{"compound": "barium oxide (BaO)", "space_group": "F-43m", "method": "an optimally tuned hybrid (PBE-based, with a spin-orbit correction)", "theoretical excess of the least direct gap over the band gap, by the optimally tuned hybrid [eV]": 1.34}